Calculated properties

compound; space group; case; method; remark; result
the aqueous cleavage of the Si-C bond of SiF3-CH2NH2 (a cluster model of a low-k film, as made or after a plasma) by HF2⁻; -; 3 further explicit waters, etchant at 1 mol/L, associative path; DLPNO-CCSD(T)/CBS//B3LYP-D4 plus ωB97M-V/SMD solvation; "this method missed its lab check; no saddle was found, so a constrained structure stands in for it"; activation free energy from the separated reactants to the first transition state (Si–F bond formation) at 25 °C 13.3 kJ mol⁻¹
ZnInGaO4 (indium gallium zinc oxide); No. 160; substitutional antimony impurity at the zinc site (Sb_Zn), ordered model, charge +2, 1 unpaired electron, no free-carrier scattering, 1e20 defects/cm³; r²SCAN + T-matrix and Boltzmann transport; "this method missed its lab check on dopants that give free carriers; the defect's scattering is probably a little low; leaves out scattering by the defect's spin or reorientation; the real, disordered material conducts heat much less well"; "mean inverse phonon lifetime at 0.5 THz from defect-induced force-constant changes alone 0.54 ns⁻¹; mean inverse phonon lifetime at 1 THz from defect-induced force-constant changes alone 15 ns⁻¹; mean inverse phonon lifetime at 1.5 THz from defect-induced force-constant changes alone 210 ns⁻¹; mean inverse phonon lifetime at 2 THz from defect-induced force-constant changes alone 220 ns⁻¹; mean inverse phonon lifetime at 3 THz from defect-induced force-constant changes alone 70 ns⁻¹; mean inverse phonon lifetime at 4 THz from defect-induced force-constant changes alone 64 ns⁻¹"
bare Rh(111) surface; -; ordered monolayer of the amine C8H19N (R-NH2 → RNH2*, R = octyl); BEEF-vdW on rev-vdW-DF2 geometries; this kind of calculation missed its lab check; energetically most favorable coverage on a per-molecule basis (out of 4.02, 4.6 and 5.36) 4.02 molecules/nm²
α-germanium; -; carbon–nitrogen complex (C_Ge–N_Ge), at the measured lattice, charge -3, C1 symmetry, local vibrational mode: the 5th highest of 5; r2SCAN; -; "fraction of the mode's kinetic energy localized on the defect's N atom 0.51; squared amplitude of the normalized mass-weighted eigenvector on a Ge atom 2.13 Å from the defect C 0.18; fraction of the mode's kinetic energy localized on the defect's C atom 0.09; squared amplitude of the normalized mass-weighted eigenvector on a Ge atom 1.86 Å from the defect N 0.07; squared amplitude of the normalized mass-weighted eigenvector on a Ge atom 2.05 Å from the defect C 0.03; angular deviation from ⟨110⟩ of the motion of the nitrogen atom in the defect 9 deg"
aqueous reaction of OH⁻ and N(CH3)4⁺ with Si(NH2)2(OH)-N(SiH3)2 (a model cluster for Si3N4) that breaks the Si–N bond; -; 3 further explicit waters, etchant at 1 mol/L, its parts already together, an alternative to the lowest path found, associative path; r²SCAN-D4/SMD//B3LYP-D4; "this method missed its lab check; ωB97M-V's Si-N barriers are far below those from measured etch rates"; ΔG‡ at 25 °C (maximum rise in G from the reactants or any prior minimum) 63.7 kJ mol⁻¹
monoclinic hafnium oxide; No. 14; yttrium–hydrogen complex (Y_Hf–H_i), net spin 1 μB at charge -1 and 0 μB at charge -2, in a metastable form at charge -2; HISS + one-dimensional multiphonon theory with HSE06 coupling; "one charge is never the lowest (negative U); a lower electronic state was found; the pair isn't bound at some charges; such values missed their lab check badly, and real capture can be far faster"; direct non-radiative multiphonon capture cross-section for electrons at 300 K, defect initially in charge state -1 4e-19 cm²
non-crystalline In–Ga–Zn oxide with [In]:[Ga]:[Zn] = 3:2:1; -; "O atom (bonded to 3 In; 1.57 Å from the defect) at interstitial H (charge -1; as a hydroxyl; nearest metals Ga at 2.3 Å, In at 2.5 Å, Ga at 2.5 Å, In at 2.6 Å and In at 2.9 Å)"; r2SCAN; "not checked against measurements; a learned potential made the glass; metals trap two of the electrons, and in HSE06 such forms are almost never as stable as charge +1; includes a lasting rearrangement of the glass; without the cell's charged background, about 0.2 eV higher per unit of positive charge; with the core hole its sign may differ"; "initial-state O 1s core-level binding energy shift relative to the O average in the defect-free film -0.13 eV; change in the atom's initial-state O 1s binding energy on introducing the defect 0.32 eV"
one V atom on free-standing monolayer 1T-HfSe2 with one Se vacancy in the upper face; -; at the transition state for passing through; r²SCAN+rVV10; the spin state depends on the k-mesh; "V magnetic moment (Hirshfeld) 2.25 Bohr magnetons; N↑ − N↓ 3 Bohr magnetons"
F-43m phase of GaSb with Mg-for-Ga substitution at 6.25% of the Ga positions (doping level 1.1×10²¹ cm⁻³); -; periodic array of neutral dopants, at the undoped r2SCAN+rVV10 lattice, no spin-orbit coupling; HSE06 on r²SCAN geometries; this method missed its lab check; "calculated band-gap change ΔEg for jellium hole doping of the pure host to the same carrier concentration -0.028 eV; absorption-edge blueshift for the pristine host with as many holes and a uniform compensating background 0.669 eV; m*_opt (undoped host + jellium, same hole concentration) 0.349 m_0; unscreened plasma energy of the undoped host at the same hole concentration with a jellium background 2.08 eV"
Pt2Si; I4/mmm; free-standing 1.43 nm thick (112) film, 7 atomic layers, 300 K, current along [1-10]; r2SCAN; not checked against measurements; "ballistic-limit G/W (chemical potential shift Δμ = -0.2 eV) 7.18 G₀/nm; ballistic-limit G/W (chemical potential shift Δμ = -0.1 eV) 7.44 G₀/nm; ballistic-limit G/W (chemical potential shift Δμ = +0.1 eV) 7.25 G₀/nm; ballistic-limit G/W (chemical potential shift Δμ = +0.2 eV) 6.98 G₀/nm"
tetragonal (P42/nmc) ZrO2 with Sr on 6.25% of the cation sites and compensating vacancies on 3.12% of the O sites; -; clamped to the polar phase's (001) plane at -2% biaxial strain, in its own lowest orientation, one quasi-random Zr30Sr2O62 cell; HSE06 on r²SCAN+rVV10 geometries; not checked against measurements; "energy of the highest filled state with respect to the polar Pca2_1 film's, with the anions as the alignment reference -0.03 eV; conduction band minimum relative to that of the polar Pca21 film (aligned at the anions) 0.49 eV"
O/Mo3Si(110) (adatom, Si-terminated surface, preadsorbed C at 11.1 nm⁻²); -; 1.35 nm² cell; rev-vdW-DF2; "the surface itself rearranges; the layer rearranges into a lower form than its reference; may include a further rebuilding of the surface"; "d_min(O–Si), adsorbate O to surface Si 1.66 Å; d_min(O–Mo), adsorbate O to surface Mo 2.12 Å"
clean GaN(10-10) surface; -; ordered monolayer of the thiol C6HF5S (R-SH → RS* + H*, R = pentafluorophenyl, H* on a surface anion); rev-vdW-DF2; this kind of calculation missed its lab check; energetically most favorable coverage on a per-molecule basis (out of 2.43, 3.04 and 4.06) 2.43 molecules/nm²
zinc-blende gallium arsenide; -; platinum interstitial defect (Pt_i), charge 0, atom: Ga with 4 As at 2.41 to 2.64 Å and 1 Pt at 2.46 Å, 2.5 Å from the defect; r²SCAN ΔSCF; "such values missed their lab check, which had only other elements; one k-point can split like atoms by about 0.3 eV"; "Ga 2p binding energy shift with respect to the pristine bulk -0.14 eV; Ga 2p BE shift due to initial-state effects, relative to the perfect lattice -0.08 eV; final-state term of the Ga 2p CLS (referenced to the defect-free bulk) -0.06 eV"
the reaction AlH2(acac)* → AlH2* + acac* on Ir(111); -; acac: acetylacetonate; harmonic transition-state theory on r²SCAN+rVV10//rev-vdW-DF2; "the same calculation in rev-vdW-DF2 missed its lab check on barriers; the barrier may be far too high, as the path may not begin at the reactant's lowest pose"; log10 of the reactive uptake coefficient per gas-surface collision at T = 300 °C 0.0
polar Pca2₁ phase of Hf0.5Zr0.5O2 with 3.12 cat.% Y and H on 1.56% of anion sites; -; stress-free, one quasi-random Zr16Hf15YO63H cell, lowest unconstrained path found for polarization reversal in 32 formula units; r2SCAN; "not checked against measurements; its saddle is one of uniform reversal"; ferroelectric switching energy barrier 55.0 meV per formula unit
4H-silicon carbide; No. 186; boron–sulfur complex (B_Si–S_C), in its lowest form at each charge; HSE06; not checked against measurements; "formation energy relative to the unstrained crystal at -1.5% hydrostatic volume strain, defect charge 0 66 meV; formation energy relative to the unstrained crystal at +1.5% hydrostatic volume strain, defect charge 0 -67 meV; formation enthalpy change of the defect in charge state 0 with -2% equibiaxial strain in the (001) plane 74 meV; formation enthalpy change of the defect in charge state 0 with +2% equibiaxial strain in the (001) plane -158 meV; E_form(ε = -1%) − E_form(ε = 0), uniaxial σ ∥ [100], q = 0, lowest-energy orientation 8 meV; E_form(ε = +1%) − E_form(ε = 0), uniaxial σ ∥ [100], q = 0, lowest-energy orientation -38 meV"
InP (110) surface, otherwise clean; -; reaction CH3* + H* → CH4(g) (recombinative desorption) at two top atoms that face each other across a trough (In-CH3 and P-H), 1.47 nm² cell; transition-state theory on HSE06-D3(BJ)//r²SCAN+rVV10; r2SCAN+rVV10 missed its lab check on barriers; "log10 k (k in s⁻¹) at 400 °C 4.1; log10 k (k in s⁻¹) at 550 °C 5.6; log10 k (k in s⁻¹) at 700 °C 6.6"
polar Pca2₁ phase of Hf0.5Zr0.5O2 with 3.12 cat.% Al and H on 1.56% of anion sites; -; stress-free, one quasi-random Zr16Hf15AlO63H cell, uniform polarization reversal with oxygen crossing the cation planes, through Pbcm; r2SCAN; not checked against measurements; "ferroelectric switching energy barrier 161.4 meV per formula unit; E_reversed − E_initial (dopants fixed in place) 16.3 meV per formula unit; Ps = ΔP/2 along the c axis 71.5 μC/cm²"
anatase TiO2 with 2 Y for Ti and 1 W for Ti in 16 formula units; -; lowest arrangement found, stress-free, space group P1, the ideal anatase cell's axes a ≤ b; PBEsol; "not checked against measurements; includes local shifts around the defects"; "mean polar off-centring of titanium along the a axis 0.022 Å; b component of the average Ti polar displacement 0.014 Å; polar displacement parallel to c averaged over titanium sites 0.003 Å"
the reactant complex of the gas-phase ligand exchange TaH2Cl3 + AlH3 → TaH3Cl2 + AlH2Cl; -; singlet; PBE0-D3(BJ)//ωB97X-D3(BJ); not checked against measurements; relative enthalpy at 298 K (vs. separated reactants) -147.5 kJ mol⁻¹
zinc-blende GeSi; No. 216; substitutional nickel impurity at the silicon site (Ni_Si), an ordered alloy, charge +1, spin 1/2, about C3v symmetry, nucleus: Ge with 1 Ni at 2.31 Å and 3 Si at 2.41 Å, 2.31 Å from the atom with the most spin; HSE06; sensitive to the k-mesh; "spin-up minus spin-down electron count in the atom's Voronoi cell 0.172 electrons; integrated s spin density inside the atomic PAW sphere 0.021 electrons; Np↑ − Np↓ in the atom's PAW sphere 0.083 electrons; d-projected spin magnetization within the atom's PAW sphere -0.001 electrons"
the reaction Mo(C6H6)2* → Mo(C6H6)* + C6H6* on Si-terminated tetragonal MoSi2(112) precovered with 6.1 Cl per nm²; -; 1.65 nm² cell; rev-vdW-DF2; "this method missed its lab check on clean surfaces' barriers; the barrier may be too high, as the path starts above the reactants' lowest state; the surface itself rearranges; the layer rearranges into a higher form than its reference, and a lower one may exist; the search may have missed a lower arrangement of the layer; may include a further rebuilding of the surface; the clean surface's value is doubtful; only an estimate, as no saddle converged"; change in transition-state energy from the clean surface, with both energies relative to the gas 0.20 eV
single Ti adatom on bare C54-TiSi2(001); -; -; r²SCAN+rVV10; "probably depends on the cell's size; the thin slab distorts; the surface is metastable, as it has a lower form"; "adatom–Si bond length (shortest) at the lowest-barrier diffusion transition state 2.39 Å; perpendicular height at the transition state for the most favourable hop, referenced to the clean surface's highest atom 1.88 Å; Bader charge at the saddle point of the lowest-barrier hop 0.69 e; abs(ms) of the adatom from Hirshfeld partitioning, saddle point of the lowest-barrier hop 1.45 Bohr magnetons"